amorphous InGaZnO4 of low density (5.24 g/cm³), In atom (bonded to 5 O; 3.47 Å from the defect) at an O vacancy holding two H (charge 0; as two H on metals; the missing O was bonded to 2 In and 1 Ga; nearest metals Ga at 1.8 Å, In at 2.3 Å, In at 2.4 Å, Ga at 3.2 Å and Ga at 3.4 Å); DFT (r2SCAN) (remark: such values missed their lab check, which had only other elements; a learned potential made the glass); quadrupole coupling C_Q of ¹¹⁵In: 187 MHz; field-gradient asymmetry η: 0.75